Simulation summary

r²SCAN+rVV10 gives the reaction AsH3(g) → AsH2* + H* (dissociative adsorption; AsH2 goes to the Si adatom and H to the Si rest atom) at an adatom and the nearest rest atom (bare Si and bare Si) on clean Si(111)-2×2 adatom surface (slab model with a 1.54 nm² lateral cell) a TS distance between the As and Si atoms that become bonded of 2.57 Å, a TS distance between the H and Si atoms that become bonded of 2.21 Å, a transition-state interatomic distance of the As–H bond broken in the reaction of 1.61 Å and a lower bound on the imaginary frequency of the transition state of 79 cm-1.